DFT results

hydroxylated wurtzite ZnO(0001), with 5.6 bridging OH per nm², surface Zn atom (bonded to H and 3 O; 1.1 Å below the adsorbate-free surface's top heavy atom) beside reacted SiH3(NiPr2) (split into C6H16NSi (on O) and H (on Zn)), coverage 0.92 per nm²
functional: r2SCAN ΔSCF on r2SCAN+rVV10 geometries
remark: its lab check passed, but had no case like this; the slab has an unscreened polarization field; the slab's own field lowers the top's lines by roughly 0.2 eV against the substrate's; other products may be lower
EB(Zn 2p3/2) − EB(substrate Zn 2p3/2): -0.01 eV
initial-state Zn 2p3/2 chemical shift referenced to the substrate signal: 0.23 eV